Hf₂CN (101̄0) (#164), 8.2 Å film | r2SCAN meta-GGA | density of states within about 0.2 eV of the Fermi energy 0.531 states/eV per atom
HfTi2NbN4 (C2/m), (010) surface, 4.6 Å film | r2SCAN+SOC | calculated energy gap 0.00 eV
6H-ZnSe (P63mc) | DFT (PBEsol) | cell parameter a 3.981 angstrom | c 19.54 angstrom
MgCu2-type ZrV₂, neutral vanadium vacancy (Vac_V), 24-atom cell, Zr-rich | DFT (PBEsol) | E_form 2.13 eV